Simulation summary

tetragonal dimanganese boride (I4/mcm), (101) surface; r2SCAN; E_vac − EF 4.07 eV
rhombohedral Mn2Co3 (R-3m), (10-14) surface; r2SCAN; E_vac − EF 3.96 eV
Nb6WBi (I4/mmm), (110) surface; r2SCAN; E_vac − EF 3.94 eV
rhombohedral Fe7CoRh6 (R-3), (11-20) surface; r2SCAN; E_vac − EF 4.39 eV